Simulation summary

crystal  symmetry  method  enthalpy of formation [eV atom⁻¹]
BiFeIO6  P-31c  r2SCAN  -0.9
C11H4F3NS  P-1  r²SCAN+rVV10  -0.3
ScTc2U  P4/mmm  r2SCAN  -0.2
Al2Au3Cu2  C2/m  r2SCAN  -0.2
As4Fe4Ti3  Pm  r2SCAN  -0.6
Na3O8Sc3V  R-3m  r²SCAN+U  -3.0
CsNaIn2Bi2  P-3m1  r²SCAN+rVV10  -0.4
NaNpO8W2  I-4  r²SCAN+U  -2.6
CrO6Ta2  C2/m  r²SCAN+U  -2.9
Tl3Ge2Br2Cl5  I4/mmm  r²SCAN+rVV10  -1.0
Cs8HfMo6O24  C2/m  r2SCAN  -2.4
Ag2Au2Pt  P-1  r2SCAN  0.0
FeS4V2  P1  r2SCAN  -1.0
GdKMgS3  P2_1/m  r²SCAN+rVV10  -1.9
B3MnW3  Cmcm  r2SCAN  -0.4
Mn6PrSn6  Immm  r2SCAN  -0.2
C4H18N2O9P2Zn  P-1  r²SCAN+rVV10  -1.0
RhSn2Sr2  C2/m  r2SCAN  -0.7
LiMn2Se6Zr  P-3m1  r²SCAN+rVV10  -1.1
Ag5InY6  Cmmm  r2SCAN  -0.4
Pm6S12U  R-3  r²SCAN+rVV10  -2.2
Al5Mg7Sr  Imm2  r2SCAN  -0.1
Y6Zn2In  Immm  r2SCAN  -0.3
F6TlVZn  Imma  r²SCAN+U  -2.7
Ca3Ga3NiSi2  P-62m  r2SCAN  -0.5
Ra2MnF6  P-3m1  r²SCAN+U  -3.7
Cl4Cs2F2Ta  C2/m  r²SCAN+rVV10  -2.5
GaNi8Zr3  R3m  r2SCAN  -0.4
CuPd4Sc5  P4/mmm  r2SCAN  -0.8
S6UZr2  P-31m  r²SCAN+rVV10  -1.7
Br4I2Rb2Se  I4/m  r²SCAN+rVV10  -1.0
suanite (dimagnesium diborate)  -  r2SCAN  -2.8